First-principles data

We ran transition-state theory with Eckart tunneling on PW6B95-D3(BJ)//ωB97X-D3(BJ) on the gas-phase abstraction Ir(EtCp)(cod) + CH3 → Ir(cyclo[C(CH2CH2)CHCHCHCH])(cod) + CH4 (cod: 1,5-cyclooctadiene) (remark: not checked against measurements) and found that its log10 of the rate constant in cm³ molecule⁻¹ s⁻¹ (100 °C, high-pressure limit) is -19.0, its log10 of the rate constant in cm³ molecule⁻¹ s⁻¹ (200 °C, high-pressure limit) is -18.0, its log10 of the rate constant in cm³ molecule⁻¹ s⁻¹ (300 °C, high-pressure limit) is -17.3 and its log10 of the rate constant in cm³ molecule⁻¹ s⁻¹ (400 °C, high-pressure limit) is -16.7.
We ran one-shot HSE06 on r2SCAN+rVV10 orbitals and geometries on a substrate-free HfO2 film with a thickness of 8 cation layers, cut parallel to the (101) plane of the polar Pca21 crystal (polarization along c, 1 OH⁻ adsorbed on the positive surface and 1 H⁺ on the negative surface per 36 Å² cell) (remark: not checked against measurements; sensitive to the arrangement of H; the k-mesh can miss a band edge) and found that its ionisation energy (polarization's positive face) is 7.02 eV, its ionisation energy (polarization's negative face) is 6.82 eV, its electron affinity (polarization's positive face) is 1.58 eV, its electron affinity (polarization's negative face) is 1.38 eV and its computed band gap (counting any surface states) is 5.44 eV.
When the dissociative attachment process e + TiH2Cl2 → Cl⁻ + TiH2Cl in the gas phase is calculated with B2GP-PLYP-D3(BJ)//ωB97X-D3(BJ) (remark: not checked against measurements), the thermochemical threshold energy at 0 K is 0.92 eV.
We ran DD-PBE0 on an interstitial N2 molecule in a-InGaZnO of composition In:Ga:Zn = 2:1:2 (site: beside a void, species at charge 0: N2 molecule, metal bonds: none for one N and Zn at 2.34 Å for the other, Fermi level: CBM, reference: N2 gas) (remark: a learned potential made the glass; not checked against measurements; without dispersion; one site in one model) and found that its formation energy (charge 0) is 1.69 eV.